First-principles data

compound	case	method	remark	E_ads of the molecule (negative = bound) [eV]
methylated amorphous SiO2 (a model of SiOCH), with 2.8 Si-CH3 and 1.4 OH per nm², carrying the product of O-H* + CoCp2 → O-Co(C5H5)* + CpH	H2 adsorbed, 1.45 nm² supercell	ωB97M-V//r2SCAN+rVV10	not checked against measurements; one patch of a glass that a learned potential made; the precursor's own reaction is doubtful; the slab may have a lower form	0.21